{"compound": "ScAgI4", "space_group": "I-4", "system": "external pressure of 3 GPa", "method": "DFT (r2SCAN)", "a [Å]": 6.102, "length of lattice vector c [Å]": 11.42, "D_calc [g/cm^3]": 5.157, "mean distance to the closest neighbouring atom [Å]": 2.711, "mean bond length between the Sc site and its 4 nearest neighbours [Å]": 2.698}
{"compound": "Al4Sr", "space_group": "I4/mmm", "method": "DFT (PBEsol)", "polycrystalline shear modulus in the Voigt-Reuss-Hill approximation [GPa]": 23.44, "VRH-averaged elastic modulus E [GPa]": 61.92, "elastic constant C11 [GPa]": 78.52, "elastic constant C12 [GPa]": 48.62, "elastic constant C13 [GPa]": 35.73, "elastic constant C33 [GPa]": 126.5}
{"compound": "Sn2GeSi", "space_group": "C2", "system": "uniaxial [100] strain of +2.4%", "method": "DFT (PBEsol)", "lowest zone-center optical phonon frequency (negative if imaginary) [cm^-1]": 50.83}
{"compound": "ZnLuPO", "space_group": "R-3m", "system": "uniaxial [1-100] strain of -2.4%", "method": "MACE-MPA-0 (machine-learned potential)", "V/N [Å^3/atom]": 16}
{"compound": "InNi2Pt3", "space_group": "P4/mmm", "system": "same cell size and shape as Pt3Ni2Au", "method": "vdW-DF-C09", "magnetization M [Bohr magnetons per atom]": 0.3}
{"compound": "SnSSe", "space_group": "I2_12_12_1", "method": "DFT (PBEsol)", "formation energy [eV atom⁻¹]": -0.3}
{"compound": "diamond (C)", "system": "-3% (110) biaxial strain", "method": "DFT (r2SCAN)", "remark": "without LO-TO splitting", "highest optical phonon frequency at Γ [cm^-1]": 1440, "experimental value": "unstrained C (diamond, Fd-3m): highest zone-centre phonon 1332 cm⁻¹ (single crystal, Raman)"}
{"compound": "Al6GaP4As3", "space_group": "R3m", "system": "+2% (11-20) biaxial strain", "method": "DFT (PBEsol)", "lowest zone-center optical phonon frequency (negative if imaginary) [cm^-1]": 43.89}
{"compound": "L12 PdNi3", "method": "hybrid DFT (HSE06)", "N(E) within ~0.2 eV of EF [states/eV per atom]": 0.339, "electron spin polarization in an energy window around EF [%]": -15.56, "maximum local spin moment [μ_B]": 0.979}
{"compound": "AlAgCl3Br", "space_group": "P1", "method": "SevenNet-0+D3(BJ) (machine-learned potential)", "lowest zone-center optical phonon frequency (negative if imaginary) [cm^-1]": 29.53}
{"compound": "PbSnTe2", "space_group": "R3m", "method": "DFT (r2SCAN)", "lowest zone-center optical phonon frequency (negative if imaginary) [cm^-1]": 39.39}
{"compound": "GaO", "space_group": "Immm", "system": "external pressure of 2 GPa", "method": "hybrid DFT (HSE06)", "computed energy band gap [eV]": 3.2}
{"compound": "HfPtS2", "space_group": "R-3m", "method": "DFT (LDA)", "V/N [Å^3/atom]": 18}
{"compound": "In", "space_group": "Pm-3n", "method": "PBEsol+D3(BJ)", "computed energy band gap [eV]": 0.0, "experimental value": "In (phase not stated): band gap 0 eV (a metal, no gap)"}
{"compound": "CaLa2Se4", "space_group": "Fd-3m", "method": "PET-MAD-S 1.6 (machine-learned potential)", "vL (polycrystal) [km/s]": 3.371, "aggregate shear-wave velocity VS [km/s]": 1.110, "elastic Debye temperature θD [K]": 115.8}
{"compound": "alpha-PbO2-type GeO2", "space_group": "Pbcn", "system": "+1.5% shear strain between [010] and [100]", "method": "DFT (r2SCAN)", "mean distance to the closest neighbouring atom [Å]": 1.864, "d_min(O–first shell) [Å]": 1.861, "longest O bond length in the first coordination shell [Å]": 1.951}
{"compound": "RbNaTiO3", "space_group": "Cmcm", "method": "hybrid DFT (HSE06)", "D_calc [g/cm^3]": 3.768, "mean distance to the closest neighbouring atom [Å]": 2.095, "a [Å]": 5.898, "cell length b [Å]": 11.05, "length of lattice vector c [Å]": 5.529, "average distance from Rb to its 22 nearest neighbors [Å]": 3.373}
{"compound": "MoW2Ta3", "space_group": "P3m1", "method": "EAM (force field)", "remark": "without LO-TO splitting", "highest optical phonon frequency at Γ [cm^-1]": 212}
{"compound": "LaMg2", "space_group": "Fd-3m", "system": "same cell size and shape as Mg2Y", "method": "PBEsol+SOC", "remark": "doubtful", "N(E) within ~0.2 eV of EF [states/eV per atom]": 0.872}
{"compound": "Ga8TeSe7", "space_group": "P3m1", "system": "uniaxial [11-20] strain of -0.75%", "method": "rVV10", "remark": "without LO-TO splitting", "highest optical phonon frequency at Γ [cm^-1]": 285}
{"compound": "AsS2", "space_group": "C2/m", "method": "rVV10", "V/N [Å^3/atom]": 22}
{"compound": "TcBa2H7", "space_group": "Cm", "method": "MS-B86bl", "computed direct band gap [eV]": 2.037}
{"compound": "BaMgB2O5", "space_group": "C2", "system": "-0.5% biaxial strain in the (100) plane", "method": "SevenNet-0+D3(BJ) (machine-learned potential)", "V/N [Å^3/atom]": 13}
{"compound": "Al2CaO4", "space_group": "P2_1/m", "method": "DFT (LDA)", "computed energy band gap [eV]": 5.0}